DFT results

C15 YIr2 in Fd-3m was studied in PBEsol, where its modulus of elasticity in shear equals 97 GPa and its modulus of elasticity equals 252 GPa.
NbRuO4(112) surface in I41md was studied in r2SCAN, where its surface energy γ equals 1.50 J/m².